| compound | symmetry | method | result |
|---|---|---|---|
| Ca$_{2}$AlSn | P2$_{1}$/m, no. 11 | r2SCAN | elastic constant C$_{46}$ 1.5 GPa |
| CuZn$_{3}$O(PO$_{4}$)$_{2}$ | C2/m, no. 12 | r2SCAN | number of electrons in occupied 2p states per O atom 5.2; normalized first moment of the occupied O 2p projected density of states about the VBM -3.71 eV |
| YMnInSe$_{3}$ | Cmcm, no. 63 | r2SCAN+rVV10 | formation energy -1.3 eV/atom |
| TiV$_{6}$Al$_{2}$ | C2/m, no. 12 | r2SCAN | V/N 15 Å³ per atom |
| RaRhF$_{6}$ | R$\bar{3}$m, no. 166 | r2SCAN | CBM effective mass 23.00 m0 |
| YCr$_{2}$S$_{4}$ | Imma, no. 74 | r2SCAN shifted to the HSE06 gap | long-wavelength index of refraction 2.64; ε$_{∞}$ 6.94; index of refraction at 589 nm 3.21; optical anisotropy Δn in the long-wavelength limit 0.142; optical birefringence at 589 nm 0.688; absorption threshold for vertical transitions at α = 1 μm⁻¹ 2.03 eV |
| Ce$_{2}$PuTaN$_{6}$ | P2$_{1}$/c, no. 14 | r2SCAN shifted to the HSE06 gap | computed optical absorption onset relative to E$_{g}$ 0.18 eV; absorption threshold for vertical transitions at α = 10 μm⁻¹ 1.85 eV; direct absorption coefficient at 589 nm 24 per μm; ideal PCE at 0.5 μm absorber thickness (direct transitions only) 24.4 % |
| PrTm$_{3}$S$_{6}$ | P2$_{1}$/m, no. 11 | r2SCAN | electron effective mass along b 0.40 m0; effective electron mass at 14° to the [101] direction 0.87 m0; effective electron mass at 16° to the [10$\bar{1}$] direction 1.4 m0 |
| KInTi$_{2}$O$_{6}$ | C2/c, no. 15 | r2SCAN | electronic band gap at the r2SCAN level without SOC 4.25 eV |
| MoCr$_{2}$Ga | Ama2, no. 40 | r2SCAN | largest sphere-integrated spin magnetic moment 2.36 μB; average spin splitting in the highest 1 eV of occupied states 0.144 eV; average spin splitting in the lowest 1 eV of unoccupied states 0.11 eV; max. current spin polarization P$_{max}$ 22 %; stabilization energy of the best altermagnetic state over the best competing magnetic state 37 meV per magnetic atom |
| Ba$_{14}$SrIr | Imm2, no. 44 | r2SCAN | density of states at the Fermi level 0.83 per eV per atom |
| NaIr(SO4)2 | C2/m | r2SCAN shifted to the HSE06 gap | absorption threshold for vertical transitions at α = 1 μm⁻¹ 4.16 eV; computed optical absorption onset relative to E$_{g}$ 0.43 eV; absorption threshold for vertical transitions at α = 10 μm⁻¹ 6.07 eV; direct absorption coefficient at 589 nm 0.00 per μm; ideal PCE at 0.5 μm absorber thickness (direct transitions only) 0.0 % |
| Hf$_{2}$Zn$_{2}$In | P4/mbm, no. 127 | r2SCAN | imaginary part of the interband dielectric function at 0.5 eV 20; imaginary part of the interband dielectric function at 0.75 eV 34; imaginary part of the interband dielectric function at 1 eV 42; imaginary part of the interband dielectric function at 1.25 eV 43; imaginary part of the interband dielectric function at 1.5 eV 33; imaginary part of the interband dielectric function at 2 eV 18 |
| ZnBe$_{2}$S$_{3}$ | Fdd2, no. 43 | r2SCAN+SOC | magnitude of the valence-band spin splitting 0.00 meV; spin-orbit-induced spin splitting in the conduction band 0.00 meV |
| Ba$_{2}$RhIn | Cm, no. 8 | r2SCAN+rVV10 | intraband plasma frequency 2.83 eV; RMS Fermi velocity 3.41 ×10⁵ m/s; ρ·λ 24.2 ×10⁻¹⁶ Ω m²; ω$_{p}$,min 2.42 eV; maximum plasma frequency 3.36 eV; ρλ product along the best axis 18.5 ×10⁻¹⁶ Ω m² |
| Y4Cu2AuZn | R-3m | r2SCAN | L* value 70; a* coordinate in CIELAB color space 2; b* coordinate in CIELAB colour space 7; chroma (C*$_{ab}$) 7 |